DFT results

Formula & Space group & System & Functional & Remark & Result \\
\hline
monoclinic HfO2 & - & F–Lu complex (F(O)–Lu(Hf)), on the O site with 3 Hf neighbours at a mean 2.08 Å, net spin 0 μB at charge 0 and 1 μB at charge -1 & HISS & depends on the cell's size & mass-weighted displacement ΔQ between the charge states (0/-1) 2.48 amu^½ Å; largest displacement of an atom between the charge states (0/-1) 0.20 Å \\
alpha-quartz SiO2 & P3_221, no. 154 & C–Na complex (C(O)–Na(i)), charge 0, spin 1/2, about C1 symmetry, nucleus: Na with 4 O at 2.07 to 2.34 Å, part of the defect, 4.84 Å from the atom with the most spin & hybrid DFT (HSE06) & the isotropic part lacks core polarization & principal ²³Na hyperfine value (smallest in size) 0.15 MHz; principal ²³Na hyperfine value (middle in size) -0.30 MHz; principal ²³Na hyperfine value (largest in size) -0.35 MHz \\